First-principles data

An O atom (bonded to 3 In and 1 Zn; 3.19 Å from the defect) at interstitial H (charge -1; as H on metal; nearest metals In at 1.8 Å, In at 2.3 Å, Ga at 3.2 Å, Zn at 3.5 Å and Ga at 3.5 Å) in amorphous InGaZnO4 of low density (5.53 g/cm³) was studied in r²SCAN (remark: such values missed their lab check; a learned potential made the glass; usually not the lowest form at this charge), where its C_Q (e²qQ/h) of ¹⁷O equals -1.84 MHz and its electric-field-gradient (EFG) asymmetry η equals 0.69.